Simulation summary

At the PBEsol on HSE06 geometries level, an N vacancy (charge +3; 5.8 Å into the Al0.25Ga0.75N from the interface at the N face (000-1) of Al0.25Ga0.75N; nearest its centre are Al at 2.4 Å, Ga at 2.4 Å and Ga at 2.4 Å) in a stack of Si3N4 on the polar faces of Al0.25Ga0.75N (remark: atoms' shifts narrowly missed their lab check; one small model of the interface) shows an initial-state Ga 2p binding-energy shift caused by the defect (one atom 3.3 Å from the defect's centre) of 1.21 eV.
According to PBEsol on HSE06 geometries, an O vacancy with added H (charge +1; 0.7 Å into the amorphous Al2O3 from the interface at the Ga face (0001) of GaN; nearest its centre are H at 0.0 Å, Ga at 1.6 Å and Al at 2.3 Å) in a stack of Al2O3 on GaN(0001) (remark: atoms' shifts narrowly missed their lab check; one small model of the interface; the glass has partly ordered) has an initial-state Ga 2p binding-energy shift caused by the defect (one atom 3.3 Å from the defect's centre) of 0.30 eV, an initial-state Ga 2p binding-energy shift caused by the defect (one atom 3.4 Å from the defect's centre) of 0.32 eV and an initial-state O 1s binding-energy shift caused by the defect (one atom 3.5 Å from the defect's centre) of 0.26 eV.